DFT results

InAlO3 [R32], -3.6% biaxial strain in the (10-10) plane
functional: MACE-MPA-0+D3(BJ) (machine-learned potential)
energy relative to the unstrained cell: 28.50 meV/atom
mean in-plane stress, positive in tension: -12.22 GPa